DFT results

* non-crystalline AlN, one Ar atom, TS for passage through one cell's bottleneck, a ring of 5 Al and 5 N, centre 1.34 Å from the closest atom of the undisturbed matrix, closest approach of Ar to Al 2.21 Å: r2SCAN+rVV10 (remark: a learned potential made the glass; bonds of the glass change; a lower path may be missing) Ar Bader charge -0.19 e, largest shift in position of a host atom 1.19 angstrom, strain energy stored in the glass 3.52 eV
* α-Al2O3(0001) slab with a fluorinated surface holding 10.2 F per nm², reaction Al(CO)* + CO(g) → Al(CO)2* at a top Al atom (originally bonded to 3 F and 3 O), with surface reconstruction, 1.37 nm² surface cell: r2SCAN+rVV10 (remark: not checked against measurements; a state may be metastable; the starting site has a lower form; the surface has many rebuilt forms, and lower ones may exist) reaction energy for uptake of the ligand -0.03 eV
* short-circuited NbN(111)/Al0.67Sc0.33N(0001)/NbN(111) capacitor with a wurtzite film and Nb-terminated electrodes, 8 cation layers thick, ordered alloy with zigzag minority-cation chains, rock-salt NbN strained to match the film, abrupt single-domain model, interface with the polarization pointing away from it: r2SCAN+rVV10 (remark: not checked against measurements; the electrode is strained by up to 5.0%) areal density of contacts between nitrogen in the film and niobium in the electrode 10.9 per nm², length of the shortest contact between nitrogen in the film and niobium in the electrode 2.08 angstrom, mean interfacial bond length between film N and electrode Nb 2.13 angstrom, areal density of contacts between scandium in the film and niobium in the electrode 10.9 per nm², length of the shortest contact between scandium in the film and niobium in the electrode 3.12 angstrom, mean interfacial bond length between film Sc and electrode Nb 3.14 angstrom
* SiF4 on the bare copper (111) surface, undissociated, 1.14 molecules/nm²: r2SCAN+rVV10 deformation energy of the surface 0.00 eV, deformation energy of the adsorbate 0.00 eV, adsorbate-surface interaction energy E_int at the adsorbed geometry -0.29 eV, nonlocal dispersion contribution to the adsorption energy -0.20 eV, adsorption-induced change in zero-point energy 0.00 eV, highest harmonic ν̃ of the adsorbate 1022 cm^-1
* amorphous HfO2 with 6.7 OH per nm², (1,3-cyclohexadiene)(p-cymene)ruthenium adsorbed, 1.19 nm² cell, gas at 10 Pa: transition-state theory on optB88-vdW//r2SCAN+rVV10 (remark: not checked against measurements; one patch of a glass that a learned potential made) log10 θeq of the intact molecule at 250 °C, neglecting reactions -0.3
* CHCHCHCCH adsorbed on the Al-terminated RuAl(100) surface: rev-vdW-DF2 shortest adsorbate-to-substrate C–Al bond distance 1.97 angstrom, shortest adsorbate-to-substrate C–Ru bond distance 2.46 angstrom, d_max(C-H) within the adsorbate 1.14 angstrom, length of the longest C-C bond within the adsorbed species 1.45 angstrom
* amorphous ZrO2 between TiN(001) electrodes, Zr atom (bonded to 6 O at 2.03 to 2.42 Å and 1 N at 2.32 Å; 2.5 Å into the amorphous ZrO2 from the electrode's outer plane) in a stack: LAK ΔSCF on r2SCAN geometries (remark: atoms' shifts narrowly missed their lab check; one small model of the interface; the stack has a lower, rebuilt form; a final state screened by an electron from the metal, up to 1 eV under the poorly screened one; the oxide's binding energies are probably too high) Zr 3d XPS binding energy difference (solid vs. Fermi level minus gas-phase ZrF4 vs. vacuum level) -8.98 eV
* NO adsorbed on Si-terminated tetragonal MoSi2(112), periodic surface cell of 1.24 square nanometres: RPBE//rev-vdW-DF2 (remark: not checked against measurements; the surface itself rearranges; at best metastable in rev-vdW-DF2) average binding energy per adsorbate at 6.5 per nm², with negative meaning bound -1.77 eV
* unsupported 6-cation-layer (001) slab cleaved from ferroelectric o-Hf0.5Zr0.5O2 (Pca21), polarization along the c axis, alternating Hf/Zr layers, per 26 Å² surface cell: 1 adsorbed H2O per side, 1 H⁺ moved from the positive to the negative side: HSE06 on r2SCAN+rVV10 geometries (remark: not checked against measurements; rough, as the bare film leaves this phase) H2O uptake energy per cell with respect to the clean slab (negative values favor uptake) -2.375 eV
* hexagonal LaAuIn [P-62m, No. 189], r2SCAN-optimized geometry: DFT (r2SCAN) ⟨vF⟩ 4.32 ×10⁵ m/s
* MoO adsorbed on the Si-terminated Mo5Si3(110) surface: rev-vdW-DF2 (remark: this method missed its lab check) formation energy referenced to solid Mo and gas-phase H2O and H2 0.23 eV
* isolated C adatom on Al(111): r2SCAN+rVV10 shortest distance to an Al atom at the transition state of the lowest-barrier hop 1.89 angstrom, adatom height at the transition state of the easiest hop, relative to the clean surface's outermost atom 0.77 angstrom, absolute Hirshfeld spin moment of the adatom at the saddle point of the easiest hop 0.00 μ_B
* W (110), bare, reaction MoCl5 → MoCl4* + Cl* at a full inhibitor layer of acetylacetone (enol) (bound by Hacac → C5H7O2* + ½ H2; 2.7 per nm²), 1.48 nm² slab cell, gas phase at 10 Pa: transition-state theory on optB88-vdW//r2SCAN+rVV10 (remark: not checked against measurements; an unconfirmed saddle; other bonds change too; the inhibitors move aside, over an unknown barrier; with estimated vibrations) base-10 logarithm of the unimolecular rate constant from the adsorbed state in s⁻¹ at 400 °C 7.7
* CN⁺ formation from gas-phase ClCN (e⁻ + ClCN → CN⁺ + Cl + 2e⁻), parent molecule: cyanogen chloride: PBE0-D3(BJ)//ωB97X-D3(BJ) 0 K thermochemical threshold energy 18.50 eV
* cubic tantalum(IV) carbide [Fm-3m, No. 225], (110) surface plane, 15.8 Å thick slab, relaxed (1×1) surface cell, cleaved between planes 1.58 Å apart, both surfaces terminated by Ta and C, C atom 1.56 Å below the topmost atom: DFT (r2SCAN) (remark: may depend on the slab's thickness; r2SCAN probably overstates the clean faces' magnetism) outward displacement from the ideal bulk position 0.03 angstrom, in-plane displacement from the bulk position 0.00 angstrom, partial charge from Bader analysis -1.94 e, minimum C-Ta distance 2.09 angstrom
* Al(N(CH3)2)2* on Al-terminated Al3Ti(110): rev-vdW-DF2 Bader net charge Q_ads -0.75 e, ΔΦ (after minus before adsorption) at one adsorbate per 1.4 nm² -0.87 eV, highest unscaled harmonic adsorbate frequency ω_max 2979 cm^-1
* wurtzite ZnO [P63mc], interstitial O, charge +1, spin 1/2, about C1 symmetry, nucleus: O with 4 Zn at 1.93 to 1.98 Å, 2.86 Å from the atom with the most spin: DD-PBE0 on HSE06 geometries ¹⁷O isotropic hyperfine coupling constant -5.38 MHz, anisotropic ¹⁷O hyperfine coupling constant b (A∥ = a + 2b) -3.63 MHz, e²qQ/h for ¹⁷O -0.95 MHz, integrated spin magnetization in the atom's Voronoi volume 0.020 electrons
* PH3 on a-SiO2 with 2.1 OSiMe3 and 2.1 OH per nm², undissociated, 0.69 molecules/nm²: ωB97M-V//r2SCAN+rVV10 (remark: not checked against measurements; one small patch, and a learned potential made the glass; the surface is metastable, as it has a lower form) electronic adsorption energy ΔE_ads, exothermic negative -0.30 eV
* acidic hydrolysis of Ge(OH)2F-OSiH3 (model cluster for the oxide of SiGe) at its Ge–O bond using H3O⁺ in aqueous medium, 3 additional explicit H₂O, etchant at 1 mol L⁻¹, associative reaction path: ωB97M-V/SMD//B3LYP-D4 (remark: this method missed its lab check; probably too high, as the hydronium must stay beside the bond) G_rel of the product complex (25 °C, reference: infinitely separated reactants) 47.2 kJ/mol
* reaction AlH(CH3)2* → AlH(CH3)* + CH3* on Al/Ni-terminated NiAl(110) precovered with 8.5 CO per nm², periodic surface cell of 0.94 square nanometres: rev-vdW-DF2 (remark: this method missed its lab check on clean surfaces' barriers) activation energy from the adsorbed reactant 0.54 eV
* SiMe3(OH) adsorbed on Ru(0001), with a quarter layer of O in hcp hollows (2×2), undissociated, 0.99 molecules/nm²: rev-vdW-DF2 shortest O(adsorbate)-Ru(surface) bond length 2.23 angstrom
* bare InP(110), Si atom (in C3H9Si; bonded to 3 C, and to P of the surface) of the adsorbed product of the step SiMe3(NMe2) → SiMe3* + NMe2*, coverage 0.68 per nm²: r2SCAN+rVV10 (remark: the product may have lower forms) shortest Si–C bond 1.86 angstrom, largest bonded Si–C distance 1.88 angstrom, adsorbate–substrate bond distance d(Si–P) 2.27 angstrom, vertical distance above the highest heavy atom of the adsorbate-free surface 1.7 angstrom
* a rearranged form of hydroxylated hexagonal La2O3(0001), with OH, after replacing 2.5 OH per nm² by F, 1.20 nm² cell: HSE06//r2SCAN+rVV10 vacuum potential energy step change from the unmodified surface, relative to the deep-slab potential -0.09 eV
* gaseous GeH3(SMe), name: (methanethiolato)germane: binary-encounter-Bethe (BEB) theory on Hartree-Fock orbitals with an ωB97M-V threshold (remark: not checked against measurements) peak electron-impact total ionization cross section (TICS) 11.2 Å², energy of the electron-impact ionisation cross-section maximum 63 eV
* La,Ce-codoped polar orthorhombic (Pca2_1) HfO2 with La on 6.25% and Ce on 3.12% of the cation sites and compensating vacancies on 1.56% of the O sites, σ = 0, single SQS configuration, Hf29La2CeO63: hybrid DFT (HSE06) (remark: not checked against measurements) a-axis length 5.284 angstrom, b-axis length 5.074 angstrom, lattice constant c 5.128 angstrom
* CHC adsorbed on Si-terminated NbSi2(10-12): rev-vdW-DF2 shortest adsorbate-to-substrate C–Si bond distance 1.87 angstrom, shortest adsorbate-to-substrate C–Nb bond distance 2.33 angstrom, r(C–C) within the adsorbate 1.42 angstrom, d(C–H) in the adsorbate 1.10 angstrom
* amorphous InGaZnO4 (cooled at 270 K/ps), Ga atom (bonded to 5 O at 1.88 to 2.02 Å), defect-free, quenched sample 4: r2SCAN with semicore states (remark: such values missed their lab check; a learned potential made the glass) quadrupole interaction constant C_Q of the ⁷¹Ga nucleus -18.3 MHz
* otherwise H-covered Si(001) with a (2×1) reconstruction, reaction PH2* + H* → PH* + H2(g) (elimination from an adsorbed fragment; the group's H leaves with the other site's H, and its P atom bonds to that site) at neighbouring atoms of two dimers in one row (Si-PH2 and Si-H), 2.36 nm² simulation cell: transition-state theory on r2SCAN+rVV10 (remark: not checked against measurements) log10 k (k in s⁻¹) at 400 °C -2.3, log10 k (k in s⁻¹) at 600 °C 1.8, log10 k (k in s⁻¹) at 800 °C 4.3, log10 k (k in s⁻¹) at 1000 °C 6.1
* Cl⁻ production by DEA to gas-phase SiCl2(OH) with SiCl(OH) as the neutral fragment: ωB97M-V//ωB97X-D3(BJ) (remark: not checked against measurements) 0 K thermochemical threshold energy -1.02 eV
* CH3NHCCH adsorbed on Al/Co-terminated CoAl(110): RPBE//rev-vdW-DF2 (remark: the same calculation in rev-vdW-DF2 missed its lab check) adsorbate binding energy (negative = attractive) -2.32 eV, formation energy w.r.t. CH4(g) + NH3(g) + H2(g) 3.97 eV
* the gas-phase ion-pair formation e⁻ + PtMe → Pt⁻ + CH3⁺ + e⁻: r2SCAN-D4//ωB97X-D3(BJ) (remark: not checked against measurements) 0 K thermochemical threshold energy 11.04 eV
* Ag [Fm-3m], Li on Ag's site at the coherent twin boundary on (111): DFT (r2SCAN) (remark: this method missed its lab check) change in fault energy per 1% of sites, estimated for a dilute random solid solution -0.2 mJ/m²